First-principles data

When migration of the chromium interstitial in α-quartz O₂Si (path: the lowest for long-range travel along one line, charge +2) is calculated with GGA-PBEsol (remark: the supercell may bias an open shell's anisotropy; not checked against measurements), the dE_m/dε for in-plane biaxial strain, (001) plane (ε > 0 in tension) is -29 meV/%, the minimum strain derivative of the migration barrier over orientations, uniaxial stress along [100] (tensile strain positive) is -23 meV/% and the largest (most positive) strain coefficient of the migration energy among orientations, under uniaxial tension along [100] is -7 meV/%.
When Si_Mo in free-standing monolayer 2H-MoSe₂ is calculated with HSE (remark: a charge is only barely stable), the thermodynamically stable charge state with the Fermi level at mid-gap is 0.00 e, the upper limit of the stable charge-state range is 1 e and the q_min (stable charge states) is -2 e.